Within r2SCAN, Al3Rh2Ru2Ti2 (#139) is found to have a volume of 14.1 Å³/atom. Within r2SCAN, Cu7HfTa7TcN16 (C2/m) is found to have a volume of 12.6 Å³/atom. Within r2SCAN, InSi18As6 (P-31m) is found to have an energy of formation of 0.00 eV/atom. Within r2SCAN, a (111)-oriented N2Zn3 surface (#206) is found to have an ionization energy of 4.09 eV. LaNa6Sb3 (#166) was studied in r2SCAN, where its volume equals 27.2 Å³/atom. GaPtTi (#194) was studied in PBEsol, where its net moment equals 0.00 μB/atom. Within r2SCAN, BaCaFO5RbTe (#129) is found to have a density of 5.34 g/cm³, an energy above competing phases of 12 meV/atom and a cohesive energy of 4.70 eV/atom. Within r2SCAN, the (001) surface of Hf3Os2Pd2 (I4/mmm) is found to have an adsorption energy of whole H2O in r2SCAN of -0.44 eV.